DFT results

Calculations on the clean α-Al2O3(0001) surface with an adsorbed Sn_5 cluster (lowest flat-lying form) with r2SCAN+rVV10 (remark: the flat form isn't level) yield a shortest Sn-Sn bond length in the cluster of 2.78 Å, a shortest distance to a surface O atom of 2.18 Å, a total Bader charge of the cluster of 0.52 e, a Hirshfeld-partitioned net spin moment on the supported cluster of 0.0 μB and an adhesion energy of the cluster to the support, without cluster relaxation energy (positive = attractive) of 4.56 eV.
With PBEsol ΔSCF on r2SCAN+rVV10 geometries, we obtain for a Mg atom (bonded to 2 C, and to 4 Mo of the surface) of intact adsorbed MgCp2 on clean Mo(110) (coverage 0.89 per nm²) (remark: not checked against measurements; partly dissociated, with a bond stretched by over 18%) a core-level Mg 2p3/2 binding-energy shift (relative to Mg bonded to 10 C in gaseous MgCp2, after adding the adsorbate-free surface's work function) of -2.09 eV.